Al in place of Hf paired with a vacancy of O at the 180° domain wall on (010) in polar orthorhombic (Pca21) Hf0.5Zr0.5O2, with the tetragonal pattern reversed and the polar layers in register, which is locally Pbca, cations ordered in planes that alternate along c, charge +1, defect at (0, 0, 0) and (0.25, -0.25, 0.25) of the non-polar parent's cell, 3-fold O site, one defect per 53 Å² of wall, wall moving with oxygen crossing the cation plane | LDA on r2SCAN+rVV10 geometries (remark: not checked against measurements) | clean-wall barrier for an equal wall area 0.766 eV
V_O point defect at the 180° DW on (100) in o-Hf0.5Zr0.5O2 (Pca2_1), with the tetragonal pattern reversed and the polar layers in register, cations ordered in planes that alternate along c, charge +2, defect at (0.25, 0.75, 0.25) of the non-polar parent's cell, 3-fold O site, one defect per 51 Å² of wall, wall moving with oxygen crossing the cation plane | r2SCAN+rVV10 (remark: not checked against measurements) | clean-wall barrier for an equal wall area 0.112 eV
Ta in place of Hf at the 180° domain wall on (010) in polar orthorhombic (Pca21) Hf0.5Zr0.5O2, with the tetragonal pattern reversed and the polar layers in register, which is locally Pbca, cations ordered in planes that alternate along c, charge +1, defect at (0, 0, 0) of the non-polar parent's cell, one defect per 53 Å² of wall, wall moving with oxygen crossing the cation plane | r2SCAN+rVV10 (remark: not checked against measurements) | clean-wall barrier for an equal wall area 0.743 eV
substitutional O on the N site at the 180° domain wall lying in the (10-10) plane of wurtzite AlN, the zigzag inversion boundary IDB*, at -2% biaxial strain across the polar axis, charge +1, one defect per 92 Å² of wall, wall moving held flat | PBEsol on r2SCAN+rVV10 geometries (remark: not checked against measurements) | clean-wall barrier for an equal wall area 3.561 eV
substitutional Cr on the Al site at the 180° domain wall lying in the (11-20) plane of wurtzite AlN, the armchair inversion boundary, charge 0, one defect per 107 Å² of wall, wall moving held flat | LDA on r2SCAN+rVV10 geometries (remark: not checked against measurements) | clean-wall barrier for an equal wall area 1.946 eV
substitutional lanthanum at the Hf site in the 180° polarization domain wall lying on (010) in Pca2_1 Hf0.5Zr0.5O2, with the tetragonal pattern reversed and the polar layers in register, which is locally Pbca, cations ordered in planes that alternate along c, charge -1, defect at (0, 0, 0) of the non-polar parent's cell, one defect per 53 Å² of wall, wall moving with oxygen crossing the cation plane | r2SCAN+rVV10 (remark: not checked against measurements) | clean-wall barrier for an equal wall area 0.743 eV
nitrogen vacancy located in the (10-10) 180° domain wall of wurtzite-structure AlN, the zigzag inversion boundary IDB*, charge +1, one defect per 93 Å² of wall, wall moving held flat | r2SCAN+rVV10 (remark: not checked against measurements) | clean-wall barrier for an equal wall area 3.109 eV
substitutional H on the N site at the 180° domain wall lying in the (11-20) plane of wurtzite AlN, the armchair inversion boundary, charge +2, one defect per 107 Å² of wall, wall moving held flat | PBEsol on r2SCAN+rVV10 geometries (remark: not checked against measurements) | clean-wall barrier for an equal wall area 1.873 eV
substitutional hydrogen at the O site in the 180° polarization domain wall lying on (100) in Pca2_1 Hf0.5Zr0.5O2, with the tetragonal pattern reversed and the polar layers in register, cations ordered in planes that alternate along c, charge +1, defect at (0.25, 0.75, 0.25) of the non-polar parent's cell, 3-fold O site, one defect per 51 Å² of wall, wall moving with oxygen crossing the cation plane | r2SCAN+rVV10 (remark: not checked against measurements) | clean-wall barrier for an equal wall area 0.112 eV
proton forming a bond with one N atom in the 180° (10-10) domain wall of wurtzite-structured GaN, the zigzag inversion boundary IDB*, charge +1, one defect per 99 Å² of wall, wall moving held flat | r2SCAN+rVV10 (remark: not checked against measurements) | clean-wall barrier for an equal wall area 3.439 eV
vacancy of O at the head-to-tail 90° domain wall on (011) in polar orthorhombic (Pca21) HfO2, a twin that exchanges b and c, by the operation (a,c,b), charge +2, defect at (0.25, 0.75, 0.75) of the non-polar parent's cell, 3-fold O site, one defect per 74 Å² of wall, wall moving with oxygen staying in its cation tetrahedron | r2SCAN+rVV10 (remark: not checked against measurements) | clean-wall barrier for an equal wall area 0.069 eV
Y in place of Hf at the 180° domain wall on (010) in polar orthorhombic (Pca21) Hf0.5Zr0.5O2, with the tetragonal pattern reversed and the polar layers in register, which is locally Pbca, cations ordered in planes that alternate along c, charge -1, defect at (0, 0, 0) of the non-polar parent's cell, one defect per 53 Å² of wall, wall moving with oxygen crossing the cation plane | r2SCAN on r2SCAN+rVV10 geometries (remark: not checked against measurements) | clean-wall barrier for an equal wall area 0.774 eV
La in place of Hf paired with a vacancy of O at the head-to-tail 90° domain wall on (011) in polar orthorhombic (Pca21) HfO2, a twin that exchanges b and c, by the operation (a,c,b), charge +1, defect at (0, 0, 0) and (0.25, -0.25, -0.25) of the non-polar parent's cell, 3-fold O site, one defect per 74 Å² of wall, wall moving with oxygen staying in its cation tetrahedron | LDA on r2SCAN+rVV10 geometries (remark: not checked against measurements) | clean-wall barrier for an equal wall area 0.088 eV
substitutional silicon at the Hf site in the 180° polarization domain wall lying on (100) in Pca2_1 Hf0.5Zr0.5O2, with the tetragonal pattern reversed and the polar layers in register, cations ordered in planes that alternate along c, charge 0, defect at (0, 0, 0) of the non-polar parent's cell, one defect per 51 Å² of wall, wall moving with oxygen crossing the cation plane | LDA on r2SCAN+rVV10 geometries (remark: not checked against measurements) | clean-wall barrier for an equal wall area 0.138 eV
a vacancy of Ga at the 180° domain wall on (10-10) in wurtzite GaN, the zigzag inversion boundary IDB*, charge -3, one defect per 99 Å² of wall, wall moving held flat | HSE06 on r2SCAN+rVV10 geometries (remark: not checked against measurements) | clean-wall barrier for an equal wall area 3.425 eV
iron substituting for titanium at the 180-degree domain wall on (100) in tetragonal BaTiO3, with a and b clamped to SrTiO3, charge -1, defect at (0.5, 0.5, 0.5) of the non-polar parent's cell, one defect per 65 Å² of wall, wall moving held flat | r2SCAN+rVV10 (remark: not checked against measurements) | clean-wall barrier for an equal wall area 0.296 eV